Relaxed structures from a DFT study of these cases:
- H2 adsorbed on amorphous TiO2 with 4.1 OH per nm², carrying the product of O-H* + MoO2(acac)2 → O-MoO2(acac)* + Hacac
- the reaction MoO2(acac)* + H2 → MoHO2* + Hacac on amorphous TiO2 with 4.1 OH per nm², carrying the product of O-H* + MoO2(acac)2 → O-MoO2(acac)* + Hacac
- the reaction MoO2(acac)* + H2 → MoHO(OH)(acac)* on amorphous TiO2 with 4.1 OH per nm², carrying the product of O-H* + MoO2(acac)2 → O-MoO2(acac)* + Hacac
- the reaction MoO2(acac)* + H2 → (MoO2(acac)·H2)* (with its H-H bond parted) on amorphous TiO2 with 4.1 OH per nm², carrying the product of O-H* + MoO2(acac)2 → O-MoO2(acac)* + Hacac

They can include metastable forms and reference structures, such as a clean host or a free molecule. Learned potentials proposed many of the starting structures, and made any amorphous part.

A slab (C5H14MoO79Ti36), relaxed in r2SCAN+rVV10 with the first 47 atoms held:
135
Lattice="13 0 0 -6.5 11.2583 0 0 0 30" pbc="T T F"
O 7.145 3.862 6
O -3.152 5.491 6.403
O 4.19 3.112 6.476
O 3.922 0.177 6.751
Ti 8.773 4.061 6.781
O -2.293 8.465 6.923
O 9.6 2.466 7.042
Ti 5.65 3.967 7.07
Ti -2.344 6.75 7.476
Ti 3.905 1.723 7.724
O 5.365 5.664 7.66
Ti -2.189 10.043 7.885
O -0.652 6.258 7.987
Ti 9.406 1.253 8.396
O 8.118 4.448 8.43
O 4.618 8.38 8.356
O 4.009 11.092 8.418
O 5.609 2.754 8.466
O 7.615 0.843 8.588
O 2.293 1.978 8.579
O -0.467 9.516 8.633
O -3.709 9.711 8.83
Ti 5.281 6.845 9.042
O 4.681 0.531 9.054
O -3.212 6.684 9.059
O 7.301 7.459 9.077
O 1.489 4.777 9.332
O 6.505 10.214 9.358
Ti 4.756 9.804 9.48
Ti 6.247 1.338 9.596
Ti 8.244 5.801 9.605
Ti 0.102 5.889 9.558
Ti -5.104 9.102 9.731
O 9.808 2.031 9.946
O 3.756 6.204 9.909
Ti 1.299 1.832 10.098
Ti 0.307 9.35 10.187
O 2.165 9.78 10.227
O -0.526 1.768 10.281
O 6.402 5.481 10.282
O 0.693 7.411 10.531
Ti 2.87 4.807 10.566
O -1.097 5.112 10.661
O 4.293 3.589 10.766
O 5.373 8.192 10.752
O -0.17 11.157 10.923
O 1.778 0.325 10.963
O 6.78 2.563 11.064
Ti 10.992 1.418 11.203
O 8.897 5.036 11.153
O -1.399 8.986 11.236
O 1.806 3.082 11.346
O 4.372 10.717 11.281
Ti 5.813 4.257 11.437
O -4.389 8.768 11.432
Ti -2.455 4.948 11.834
Ti 2.654 10.117 11.959
O 10.691 3.057 12.143
O 1.978 5.526 12.1
O 8.762 0.706 12.162
Ti 1.513 7.299 12.291
Ti -2.823 8.575 12.318
O 4.718 5.595 12.374
Ti 5.096 7.522 12.377
O 3.123 8.148 12.383
O 0.914 9.352 12.412
O -2.454 6.761 12.52
Ti -0.766 10.446 12.593
Ti 2.141 0.094 12.74
Ti 7.453 1.833 12.673
O -2.692 10.627 12.72
O 6.819 7.043 12.966
O 11.892 1.18 13.084
Ti 1.886 3.395 13.212
O 6.37 3.882 13.299
O 6.262 0.729 13.479
O 5.441 9.017 13.481
O 2.18 1.655 13.613
O -5.554 10.358 13.653
O -2.192 4.76 13.784
O 0.446 6.864 13.807
Ti -1.438 2.984 13.862
O 0.277 3.68 13.944
H 0.2 5.93 13.915
O -1.197 9.095 13.874
Ti 7.348 8.419 13.999
Ti 5.27 10.811 13.996
O 8.377 2.541 14.135
O -3.766 8.17 14.057
O 3.276 4.041 14.21
Ti 4.822 4.934 14.187
O 3.45 10.583 14.204
Ti -2.924 6.432 14.427
O 4.468 6.667 14.69
H 7.077 0.369 15.016
Ti 7.536 4.109 15.05
O 8.536 5.593 14.994
Ti -0.389 8.263 15.212
O 1.422 8.761 15.291
O 10.787 2.42 15.354
O -1.627 6.887 15.559
O 7.74 0.323 15.733
O 5.902 4.55 15.684
O 6.802 8.129 15.69
O 5.818 11.181 15.7
Ti 9.092 1.806 15.802
H 3.405 2.067 15.919
Ti 2.623 9.931 15.927
H 6.576 10.716 16.074
Ti 5.117 7.545 16.16
O 8.246 3.186 16.532
O 4.032 8.93 16.481
H -3.931 10.446 16.533
O -0.77 9.391 16.64
H 10.892 0.36 16.737
H -4.33 9.841 16.708
O 9.918 0.405 16.833
C 3.457 2.276 16.988
O 5.1 0.613 17.144
H 3.309 3.338 17.167
H 5.535 5.566 17.317
H 2.645 1.717 17.464
C 4.754 1.789 17.534
O 5.167 6.429 17.578
O 1.654 9.861 17.697
Mo 0.026 10.548 17.84
C 5.515 2.571 18.395
O 7.307 1.052 18.534
H 5.149 3.551 18.666
C 6.782 2.188 18.822
H 8.649 3.078 19.278
O -0.588 10.076 19.326
C 7.627 3.088 19.655
H 7.243 4.104 19.673
H 7.651 2.695 20.676

A slab (C5H14MoO79Ti36), relaxed in r2SCAN+rVV10 with the first 47 atoms held:
135
Lattice="13 0 0 -6.5 11.2583 0 0 0 30" pbc="T T F"
O 7.145 3.862 6
O -3.152 5.491 6.403
O 4.19 3.112 6.476
O 3.922 0.177 6.751
Ti 8.773 4.061 6.781
O -2.293 8.465 6.923
O 9.6 2.466 7.042
Ti 5.65 3.967 7.07
Ti -2.344 6.75 7.476
Ti 3.905 1.723 7.724
O 5.365 5.664 7.66
Ti -2.189 10.043 7.885
O -0.652 6.258 7.987
Ti 9.406 1.253 8.396
O 8.118 4.448 8.43
O 4.618 8.38 8.356
O 4.009 11.092 8.418
O 5.609 2.754 8.466
O 7.615 0.843 8.588
O 2.293 1.978 8.579
O -0.467 9.516 8.633
O -3.709 9.711 8.83
Ti 5.281 6.845 9.042
O 4.681 0.531 9.054
O -3.212 6.684 9.059
O 7.301 7.459 9.077
O 1.489 4.777 9.332
O 6.505 10.214 9.358
Ti 4.756 9.804 9.48
Ti 6.247 1.338 9.596
Ti 8.244 5.801 9.605
Ti 0.102 5.889 9.558
Ti -5.104 9.102 9.731
O 9.808 2.031 9.946
O 3.756 6.204 9.909
Ti 1.299 1.832 10.098
Ti 0.307 9.35 10.187
O 2.165 9.78 10.227
O -0.526 1.768 10.281
O 6.402 5.481 10.282
O 0.693 7.411 10.531
Ti 2.87 4.807 10.566
O -1.097 5.112 10.661
O 4.293 3.589 10.766
O 5.373 8.192 10.752
O -0.17 11.157 10.923
O 1.778 0.325 10.963
O 6.78 2.564 11.064
Ti 10.991 1.418 11.202
O 8.897 5.035 11.153
O -1.398 8.985 11.238
O 1.806 3.083 11.345
O 4.372 10.718 11.281
Ti 5.813 4.257 11.438
O -4.387 8.762 11.43
Ti -2.456 4.948 11.834
Ti 2.654 10.119 11.962
O 10.694 3.056 12.142
O 1.978 5.524 12.101
O 8.761 0.709 12.159
Ti 1.513 7.299 12.291
Ti -2.823 8.575 12.318
O 4.718 5.597 12.375
Ti 5.095 7.523 12.377
O 3.123 8.146 12.383
O 0.915 9.351 12.412
O -2.455 6.76 12.523
Ti -0.767 10.445 12.593
Ti 2.143 0.098 12.74
Ti 7.452 1.834 12.673
O -2.692 10.627 12.719
O 6.818 7.046 12.973
O 11.891 1.179 13.089
Ti 1.882 3.401 13.21
O 6.368 3.882 13.3
O 6.261 0.73 13.478
O 5.437 9.021 13.478
O 2.177 1.662 13.609
O -5.553 10.356 13.642
O -2.206 4.755 13.787
O 0.445 6.861 13.804
Ti -1.442 2.985 13.863
O 0.271 3.686 13.94
H 0.2 5.926 13.912
O -1.197 9.096 13.877
Ti 7.348 8.425 14
Ti 5.268 10.809 13.993
O 8.376 2.543 14.133
O -3.767 8.173 14.06
O 3.273 4.045 14.211
Ti 4.82 4.933 14.188
O 3.44 10.574 14.19
Ti -2.93 6.432 14.428
O 4.471 6.667 14.692
H 7.074 0.368 15.012
O 8.527 5.598 14.999
Ti 7.533 4.11 15.05
Ti -0.389 8.256 15.212
O 1.423 8.754 15.287
O 10.788 2.411 15.354
O -1.629 6.88 15.556
O 7.74 0.319 15.726
O 5.898 4.547 15.685
O 6.793 8.162 15.696
O 5.809 11.154 15.706
Ti 9.087 1.806 15.8
H 3.435 2.087 15.897
Ti 2.621 9.929 15.914
H 6.404 10.522 16.13
Ti 5.116 7.545 16.162
O 8.243 3.185 16.531
O 4.034 8.932 16.478
O -0.765 9.372 16.647
H 10.886 0.362 16.727
O 9.912 0.403 16.828
C 3.448 2.237 16.978
O 5.106 0.592 17.137
H 3.26 3.283 17.209
H 5.536 5.566 17.327
H 2.644 1.622 17.393
C 4.746 1.762 17.532
O 5.174 6.433 17.582
O 1.66 9.858 17.692
Mo 0.03 10.536 17.843
C 5.497 2.547 18.401
O 7.304 1.045 18.528
H 5.118 3.519 18.682
C 6.766 2.172 18.829
H 8.595 3.157 19.224
O -0.577 10.065 19.33
H 9.882 0.035 19.548
C 7.604 3.072 19.669
H 7.159 4.058 19.778
H 10.215 0.032 20.213
H 7.728 2.615 20.654

A slab (C5H12MoO79Ti36), relaxed in r2SCAN+rVV10 with the first 47 atoms held:
133
Lattice="13 0 0 -6.5 11.2583 0 0 0 30" pbc="T T F"
O 7.145 3.862 6
O -3.152 5.491 6.403
O 4.19 3.112 6.476
O 3.922 0.177 6.751
Ti 8.773 4.061 6.781
O -2.293 8.465 6.923
O 9.6 2.466 7.042
Ti 5.65 3.967 7.07
Ti -2.344 6.75 7.476
Ti 3.905 1.723 7.724
O 5.365 5.664 7.66
Ti -2.189 10.043 7.885
O -0.652 6.258 7.987
Ti 9.406 1.253 8.396
O 8.118 4.448 8.43
O 4.618 8.38 8.356
O 4.009 11.092 8.418
O 5.609 2.754 8.466
O 7.615 0.843 8.588
O 2.293 1.978 8.579
O -0.467 9.516 8.633
O -3.709 9.711 8.83
Ti 5.281 6.845 9.042
O 4.681 0.531 9.054
O -3.212 6.684 9.059
O 7.301 7.459 9.077
O 1.489 4.777 9.332
O 6.505 10.214 9.358
Ti 4.756 9.804 9.48
Ti 6.247 1.338 9.596
Ti 8.244 5.801 9.605
Ti 0.102 5.889 9.558
Ti -5.104 9.102 9.731
O 9.808 2.031 9.946
O 3.756 6.204 9.909
Ti 1.299 1.832 10.098
Ti 0.307 9.35 10.187
O 2.165 9.78 10.227
O -0.526 1.768 10.281
O 6.402 5.481 10.282
O 0.693 7.411 10.531
Ti 2.87 4.807 10.566
O -1.097 5.112 10.661
O 4.293 3.589 10.766
O 5.373 8.192 10.752
O -0.17 11.157 10.923
O 1.778 0.325 10.963
O 6.78 2.564 11.064
Ti 10.991 1.418 11.203
O 8.898 5.036 11.153
O -1.399 8.985 11.237
O 1.806 3.083 11.345
O 4.372 10.719 11.281
Ti 5.813 4.257 11.437
O -4.387 8.764 11.43
Ti -2.456 4.948 11.834
Ti 2.654 10.119 11.963
O 10.694 3.057 12.142
O 1.978 5.526 12.1
O 8.762 0.709 12.159
Ti 1.513 7.298 12.291
Ti -2.822 8.575 12.319
O 4.719 5.596 12.374
Ti 5.094 7.523 12.377
O 3.123 8.146 12.382
O 0.914 9.352 12.412
O -2.455 6.76 12.523
Ti -0.767 10.447 12.594
Ti 2.142 0.095 12.74
Ti 7.453 1.835 12.673
O -2.692 10.627 12.719
O 6.817 7.045 12.974
O 11.89 1.178 13.09
Ti 1.883 3.395 13.212
O 6.369 3.881 13.299
O 6.262 0.73 13.478
O 5.437 9.02 13.478
O 2.177 1.658 13.61
O -5.554 10.354 13.644
O -2.204 4.755 13.787
O 0.445 6.862 13.805
Ti -1.442 2.985 13.864
O 0.271 3.684 13.941
H 0.202 5.927 13.913
O -1.198 9.095 13.875
Ti 7.347 8.423 14.002
Ti 5.265 10.808 13.993
O 8.378 2.544 14.133
O -3.768 8.172 14.06
O 3.274 4.043 14.208
Ti 4.82 4.932 14.186
O 3.438 10.573 14.189
Ti -2.929 6.432 14.429
O 4.468 6.666 14.689
H 7.073 0.369 15.015
O 8.528 5.598 14.999
Ti 7.533 4.11 15.05
Ti -0.391 8.259 15.212
O 1.422 8.755 15.289
O 10.789 2.41 15.355
O -1.63 6.883 15.558
O 7.739 0.32 15.728
O 5.898 4.548 15.684
O 6.788 8.161 15.698
O 5.805 11.146 15.707
Ti 9.088 1.805 15.801
H 3.458 2.102 15.9
Ti 2.62 9.929 15.917
H 6.378 10.494 16.134
Ti 5.112 7.54 16.162
O 8.243 3.185 16.531
O 4.033 8.929 16.478
O -0.767 9.38 16.643
H 10.886 0.362 16.723
O 9.912 0.403 16.829
C 3.475 2.272 16.978
O 5.112 0.605 17.145
H 3.311 3.325 17.191
H 5.53 5.562 17.329
H 2.657 1.683 17.404
C 4.763 1.779 17.539
O 5.167 6.428 17.583
O 1.657 9.855 17.692
Mo 0.029 10.538 17.845
C 5.517 2.554 18.415
O 7.312 1.038 18.543
H 5.146 3.53 18.693
C 6.783 2.169 18.843
H 8.615 3.154 19.223
O -0.582 10.06 19.329
C 7.628 3.066 19.678
H 7.184 4.051 19.795
H 7.763 2.606 20.661

A slab (H6MoO77Ti36), relaxed in r2SCAN+rVV10 with the first 47 atoms held:
120
Lattice="13 0 0 -6.5 11.2583 0 0 0 30" pbc="T T F"
O 7.145 3.862 6
O -3.152 5.491 6.403
O 4.19 3.112 6.476
O 3.922 0.177 6.751
Ti 8.773 4.061 6.781
O -2.293 8.465 6.923
O 9.6 2.466 7.042
Ti 5.65 3.967 7.07
Ti -2.344 6.75 7.476
Ti 3.905 1.723 7.724
O 5.365 5.664 7.66
Ti -2.189 10.043 7.885
O -0.652 6.258 7.987
Ti 9.406 1.253 8.396
O 8.118 4.448 8.43
O 4.618 8.38 8.356
O 4.009 11.092 8.418
O 5.609 2.754 8.466
O 7.615 0.843 8.588
O 2.293 1.978 8.579
O -0.467 9.516 8.633
O -3.709 9.711 8.83
Ti 5.281 6.845 9.042
O 4.681 0.531 9.054
O -3.212 6.684 9.059
O 7.301 7.459 9.077
O 1.489 4.777 9.332
O 6.505 10.214 9.358
Ti 4.756 9.804 9.48
Ti 6.247 1.338 9.596
Ti 8.244 5.801 9.605
Ti 0.102 5.889 9.558
Ti -5.104 9.102 9.731
O 9.808 2.031 9.946
O 3.756 6.204 9.909
Ti 1.299 1.832 10.098
Ti 0.307 9.35 10.187
O 2.165 9.78 10.227
O -0.526 1.768 10.281
O 6.402 5.481 10.282
O 0.693 7.411 10.531
Ti 2.87 4.807 10.566
O -1.097 5.112 10.661
O 4.293 3.589 10.766
O 5.373 8.192 10.752
O -0.17 11.157 10.923
O 1.778 0.325 10.963
O 6.78 2.564 11.067
Ti 10.991 1.421 11.202
O 8.897 5.036 11.153
O -1.392 8.984 11.248
O 1.808 3.082 11.346
O 4.373 10.72 11.279
Ti 5.809 4.259 11.442
O -4.39 8.767 11.433
Ti -2.455 4.946 11.832
Ti 2.658 10.129 11.965
O 10.696 3.055 12.143
O 1.971 5.531 12.097
O 8.76 0.715 12.165
Ti 1.52 7.3 12.284
Ti -2.828 8.574 12.319
O 4.703 5.592 12.365
Ti 5.089 7.512 12.373
O 3.122 8.147 12.368
O 0.915 9.357 12.421
O -2.451 6.763 12.518
Ti -0.761 10.452 12.588
Ti 2.139 0.077 12.737
Ti 7.454 1.849 12.681
O -2.688 10.616 12.728
O 6.813 7.019 12.971
O 11.893 1.175 13.09
Ti 1.883 3.376 13.22
O 6.347 3.881 13.308
O 6.258 0.737 13.471
O 5.447 9.003 13.471
O 2.16 1.634 13.602
O -5.568 10.342 13.641
O -2.193 4.761 13.778
O 0.466 6.874 13.828
Ti -1.44 2.989 13.868
O 0.273 3.682 13.944
H 0.226 5.938 13.94
O -1.19 9.101 13.903
Ti 7.34 8.394 14.002
Ti 5.31 10.801 13.977
O 8.381 2.583 14.125
O -3.765 8.173 14.056
O 3.455 10.537 14.147
O 3.268 4.025 14.211
Ti 4.798 4.943 14.188
Ti -2.922 6.43 14.424
O 4.415 6.684 14.655
H 7.095 0.372 14.997
O 8.545 5.603 14.996
Ti 7.511 4.141 15.06
Ti -0.381 8.236 15.196
O 1.394 8.805 15.331
O 10.784 2.438 15.359
O -1.611 6.868 15.55
O 7.8 0.336 15.669
O 5.899 4.657 15.676
O 6.78 8.11 15.687
O 5.817 11.166 15.687
Ti 9.073 1.844 15.795
Ti 2.657 9.98 15.849
Ti 5.084 7.527 16.143
H 6.41 10.558 16.147
O 4.047 8.962 16.411
O 8.192 3.192 16.531
H 10.887 0.396 16.734
O -0.873 9.316 16.722
O 9.913 0.413 16.802
H 5.402 5.63 17.596
O 5.049 6.528 17.632
O 1.772 9.883 17.807
Mo 0.067 10.142 18.022
H 6.242 0.567 18.116
O -0.388 9.589 19.537

A slab (C5H14MoO79Ti36), relaxed in r2SCAN+rVV10 with the first 47 atoms held:
135
Lattice="13 0 0 -6.5 11.2583 0 0 0 30" pbc="T T F"
O 7.145 3.862 6
O -3.152 5.491 6.403
O 4.19 3.112 6.476
O 3.922 0.177 6.751
Ti 8.773 4.061 6.781
O -2.293 8.465 6.923
O 9.6 2.466 7.042
Ti 5.65 3.967 7.07
Ti -2.344 6.75 7.476
Ti 3.905 1.723 7.724
O 5.365 5.664 7.66
Ti -2.189 10.043 7.885
O -0.652 6.258 7.987
Ti 9.406 1.253 8.396
O 8.118 4.448 8.43
O 4.618 8.38 8.356
O 4.009 11.092 8.418
O 5.609 2.754 8.466
O 7.615 0.843 8.588
O 2.293 1.978 8.579
O -0.467 9.516 8.633
O -3.709 9.711 8.83
Ti 5.281 6.845 9.042
O 4.681 0.531 9.054
O -3.212 6.684 9.059
O 7.301 7.459 9.077
O 1.489 4.777 9.332
O 6.505 10.214 9.358
Ti 4.756 9.804 9.48
Ti 6.247 1.338 9.596
Ti 8.244 5.801 9.605
Ti 0.102 5.889 9.558
Ti -5.104 9.102 9.731
O 9.808 2.031 9.946
O 3.756 6.204 9.909
Ti 1.299 1.832 10.098
Ti 0.307 9.35 10.187
O 2.165 9.78 10.227
O -0.526 1.768 10.281
O 6.402 5.481 10.282
O 0.693 7.411 10.531
Ti 2.87 4.807 10.566
O -1.097 5.112 10.661
O 4.293 3.589 10.766
O 5.373 8.192 10.752
O -0.17 11.157 10.923
O 1.778 0.325 10.963
O 6.78 2.563 11.064
Ti 10.992 1.419 11.203
O 8.897 5.035 11.153
O -1.398 8.984 11.236
O 1.806 3.083 11.345
O 4.372 10.718 11.281
Ti 5.813 4.257 11.438
O -4.386 8.764 11.43
Ti -2.456 4.948 11.834
Ti 2.654 10.119 11.962
O 10.693 3.056 12.142
O 1.978 5.525 12.1
O 8.761 0.709 12.158
Ti 1.513 7.299 12.291
Ti -2.821 8.575 12.318
O 4.719 5.596 12.375
Ti 5.095 7.523 12.377
O 3.123 8.147 12.382
O 0.915 9.352 12.412
O -2.455 6.76 12.523
Ti -0.766 10.446 12.594
Ti 2.143 0.097 12.739
Ti 7.453 1.835 12.673
O -2.691 10.628 12.716
O 6.818 7.046 12.971
O 11.891 1.179 13.089
Ti 1.882 3.399 13.211
O 6.368 3.881 13.3
O 6.263 0.729 13.479
O 5.437 9.02 13.479
O 2.176 1.66 13.608
O -5.553 10.356 13.642
O -2.206 4.755 13.786
O 0.445 6.86 13.804
Ti -1.443 2.985 13.864
O 0.271 3.686 13.94
H 0.201 5.925 13.911
O -1.198 9.094 13.874
Ti 7.348 8.425 14
Ti 5.265 10.809 13.994
O 8.377 2.543 14.135
O -3.767 8.172 14.059
O 3.273 4.045 14.209
Ti 4.82 4.932 14.187
O 3.439 10.576 14.192
Ti -2.93 6.431 14.429
O 4.471 6.668 14.69
H 7.076 0.369 15.01
O 8.527 5.597 14.999
Ti 7.533 4.109 15.052
Ti -0.39 8.256 15.211
O 1.421 8.756 15.286
O 10.787 2.411 15.354
O -1.63 6.88 15.556
O 7.739 0.32 15.727
O 5.898 4.547 15.685
O 6.793 8.163 15.696
O 5.808 11.154 15.706
Ti 9.087 1.804 15.802
H 3.428 2.084 15.888
Ti 2.618 9.93 15.918
H 6.408 10.524 16.127
Ti 5.115 7.546 16.161
O 8.242 3.184 16.532
O 4.032 8.931 16.478
O -0.767 9.369 16.646
H 10.886 0.361 16.726
O 9.912 0.403 16.83
C 3.435 2.224 16.97
O 5.096 0.584 17.137
H 3.236 3.266 17.21
H 5.532 5.565 17.321
H 2.635 1.597 17.374
C 4.735 1.757 17.525
O 5.174 6.432 17.58
O 1.654 9.857 17.691
Mo 0.024 10.534 17.843
C 5.488 2.55 18.382
O 7.291 1.045 18.532
H 5.112 3.526 18.652
C 6.759 2.179 18.812
H 8.629 3.046 19.303
O -0.583 10.054 19.329
C 7.595 3.09 19.642
H 7.231 4.115 19.61
H 7.571 2.736 20.677
H -0.603 5.456 22.633
H -0.692 4.834 23.027

A slab (C5H14MoO79Ti36), relaxed in r2SCAN+rVV10 with the first 47 atoms held:
135
Lattice="13 0 0 -6.5 11.2583 0 0 0 30" pbc="T T F"
O 7.145 3.862 6
O -3.152 5.491 6.403
O 4.19 3.112 6.476
O 3.922 0.177 6.751
Ti 8.773 4.061 6.781
O -2.293 8.465 6.923
O 9.6 2.466 7.042
Ti 5.65 3.967 7.07
Ti -2.344 6.75 7.476
Ti 3.905 1.723 7.724
O 5.365 5.664 7.66
Ti -2.189 10.043 7.885
O -0.652 6.258 7.987
Ti 9.406 1.253 8.396
O 8.118 4.448 8.43
O 4.618 8.38 8.356
O 4.009 11.092 8.418
O 5.609 2.754 8.466
O 7.615 0.843 8.588
O 2.293 1.978 8.579
O -0.467 9.516 8.633
O -3.709 9.711 8.83
Ti 5.281 6.845 9.042
O 4.681 0.531 9.054
O -3.212 6.684 9.059
O 7.301 7.459 9.077
O 1.489 4.777 9.332
O 6.505 10.214 9.358
Ti 4.756 9.804 9.48
Ti 6.247 1.338 9.596
Ti 8.244 5.801 9.605
Ti 0.102 5.889 9.558
Ti -5.104 9.102 9.731
O 9.808 2.031 9.946
O 3.756 6.204 9.909
Ti 1.299 1.832 10.098
Ti 0.307 9.35 10.187
O 2.165 9.78 10.227
O -0.526 1.768 10.281
O 6.402 5.481 10.282
O 0.693 7.411 10.531
Ti 2.87 4.807 10.566
O -1.097 5.112 10.661
O 4.293 3.589 10.766
O 5.373 8.192 10.752
O -0.17 11.157 10.923
O 1.778 0.325 10.963
O 6.78 2.564 11.064
Ti 10.991 1.418 11.202
O 8.897 5.035 11.153
O -1.398 8.985 11.238
O 1.806 3.084 11.344
O 4.372 10.718 11.281
Ti 5.813 4.257 11.437
O -4.386 8.763 11.43
Ti -2.456 4.948 11.834
Ti 2.654 10.119 11.963
O 10.693 3.056 12.142
O 1.978 5.524 12.101
O 8.761 0.709 12.159
Ti 1.513 7.299 12.29
Ti -2.823 8.575 12.319
O 4.719 5.596 12.375
Ti 5.095 7.522 12.376
O 3.123 8.145 12.382
O 0.915 9.351 12.412
O -2.455 6.76 12.523
Ti -0.767 10.446 12.593
Ti 2.143 0.098 12.74
Ti 7.452 1.834 12.673
O -2.692 10.628 12.719
O 6.818 7.046 12.972
O 11.891 1.179 13.089
Ti 1.881 3.401 13.21
O 6.368 3.881 13.299
O 6.26 0.73 13.478
O 5.437 9.02 13.478
O 2.175 1.662 13.608
O -5.554 10.356 13.642
O -2.207 4.755 13.786
O 0.445 6.86 13.805
Ti -1.443 2.985 13.863
O 0.27 3.687 13.939
H 0.2 5.925 13.912
O -1.197 9.095 13.877
Ti 7.348 8.425 14
Ti 5.267 10.808 13.992
O 8.376 2.543 14.135
O -3.767 8.174 14.06
O 3.272 4.045 14.209
Ti 4.82 4.932 14.188
O 3.439 10.573 14.188
Ti -2.931 6.432 14.428
O 4.472 6.667 14.692
H 7.074 0.369 15.013
O 8.525 5.599 14.996
Ti 7.532 4.11 15.051
Ti -0.39 8.255 15.211
O 1.423 8.754 15.287
O 10.788 2.41 15.355
O -1.629 6.879 15.555
O 7.74 0.319 15.726
O 5.897 4.545 15.685
O 6.792 8.164 15.696
O 5.808 11.15 15.705
Ti 9.087 1.806 15.801
H 3.449 2.093 15.88
Ti 2.621 9.929 15.913
H 6.393 10.509 16.131
Ti 5.116 7.543 16.163
O 8.244 3.186 16.532
O 4.033 8.93 16.479
O -0.763 9.368 16.648
H 10.886 0.362 16.725
O 9.913 0.402 16.827
C 3.447 2.229 16.963
O 5.105 0.586 17.131
H 3.25 3.271 17.205
H 5.537 5.564 17.329
H 2.641 1.604 17.357
C 4.74 1.755 17.526
O 5.176 6.431 17.583
O 1.661 9.858 17.691
Mo 0.029 10.535 17.842
C 5.482 2.538 18.404
O 7.297 1.045 18.531
H 5.098 3.507 18.688
C 6.752 2.167 18.836
H 8.552 3.209 19.21
O -0.577 10.064 19.331
H 3.408 11.236 19.531
C 7.58 3.07 19.683
H 7.102 4.034 19.835
H 10.278 0.032 20.173
H 7.752 2.588 20.648

A slab (C5H12MoO79Ti36), relaxed in r2SCAN+rVV10 with the first 47 atoms held:
133
Lattice="13 0 0 -6.5 11.2583 0 0 0 30" pbc="T T F"
O 7.145 3.862 6
O -3.152 5.491 6.403
O 4.19 3.112 6.476
O 3.922 0.177 6.751
Ti 8.773 4.061 6.781
O -2.293 8.465 6.923
O 9.6 2.466 7.042
Ti 5.65 3.967 7.07
Ti -2.344 6.75 7.476
Ti 3.905 1.723 7.724
O 5.365 5.664 7.66
Ti -2.189 10.043 7.885
O -0.652 6.258 7.987
Ti 9.406 1.253 8.396
O 8.118 4.448 8.43
O 4.618 8.38 8.356
O 4.009 11.092 8.418
O 5.609 2.754 8.466
O 7.615 0.843 8.588
O 2.293 1.978 8.579
O -0.467 9.516 8.633
O -3.709 9.711 8.83
Ti 5.281 6.845 9.042
O 4.681 0.531 9.054
O -3.212 6.684 9.059
O 7.301 7.459 9.077
O 1.489 4.777 9.332
O 6.505 10.214 9.358
Ti 4.756 9.804 9.48
Ti 6.247 1.338 9.596
Ti 8.244 5.801 9.605
Ti 0.102 5.889 9.558
Ti -5.104 9.102 9.731
O 9.808 2.031 9.946
O 3.756 6.204 9.909
Ti 1.299 1.832 10.098
Ti 0.307 9.35 10.187
O 2.165 9.78 10.227
O -0.526 1.768 10.281
O 6.402 5.481 10.282
O 0.693 7.411 10.531
Ti 2.87 4.807 10.566
O -1.097 5.112 10.661
O 4.293 3.589 10.766
O 5.373 8.192 10.752
O -0.17 11.157 10.923
O 1.778 0.325 10.963
O 6.78 2.564 11.064
Ti 10.991 1.418 11.202
O 8.897 5.036 11.154
O -1.398 8.985 11.239
O 1.806 3.084 11.344
O 4.372 10.718 11.281
Ti 5.813 4.257 11.437
O -4.386 8.762 11.429
Ti -2.456 4.948 11.834
Ti 2.654 10.119 11.962
O 10.694 3.057 12.142
O 1.978 5.524 12.101
O 8.761 0.708 12.16
Ti 1.513 7.299 12.291
Ti -2.824 8.575 12.319
O 4.719 5.597 12.374
Ti 5.095 7.523 12.376
O 3.123 8.146 12.383
O 0.915 9.351 12.412
O -2.454 6.761 12.524
Ti -0.767 10.445 12.594
Ti 2.143 0.099 12.74
Ti 7.452 1.834 12.673
O -2.692 10.627 12.719
O 6.817 7.046 12.973
O 11.89 1.179 13.089
Ti 1.881 3.402 13.209
O 6.368 3.882 13.3
O 6.26 0.731 13.477
O 5.437 9.021 13.478
O 2.176 1.663 13.608
O -5.553 10.357 13.642
O -2.207 4.755 13.786
O 0.446 6.861 13.806
Ti -1.442 2.985 13.863
O 0.27 3.687 13.94
H 0.2 5.927 13.913
O -1.196 9.098 13.879
Ti 7.348 8.426 14.001
Ti 5.266 10.809 13.994
O 8.376 2.543 14.134
O -3.767 8.173 14.06
O 3.273 4.046 14.209
Ti 4.82 4.933 14.187
O 3.44 10.575 14.192
Ti -2.929 6.432 14.428
O 4.47 6.668 14.69
H 7.073 0.368 15.016
O 8.527 5.598 14.999
Ti 7.533 4.11 15.051
Ti -0.388 8.256 15.213
O 1.424 8.756 15.289
O 10.789 2.411 15.354
O -1.628 6.88 15.556
O 7.739 0.32 15.729
O 5.898 4.548 15.685
O 6.791 8.165 15.697
O 5.809 11.151 15.707
Ti 9.088 1.805 15.801
H 3.445 2.083 15.88
Ti 2.622 9.93 15.917
H 6.39 10.506 16.132
Ti 5.115 7.543 16.162
O 8.243 3.185 16.531
O 4.034 8.93 16.48
H 10.887 0.363 16.723
O -0.763 9.366 16.652
O 9.913 0.404 16.829
C 3.447 2.228 16.962
O 5.1 0.582 17.142
H 3.253 3.273 17.195
H 5.534 5.563 17.319
H 2.641 1.608 17.364
C 4.742 1.757 17.524
O 5.175 6.429 17.58
O 1.66 9.857 17.694
Mo 0.029 10.532 17.848
C 5.493 2.55 18.385
O 7.295 1.044 18.538
H 5.118 3.527 18.651
C 6.761 2.177 18.819
H 8.614 3.102 19.26
O -0.574 10.056 19.336
C 7.597 3.087 19.65
H 7.192 4.096 19.68
H 7.642 2.688 20.667
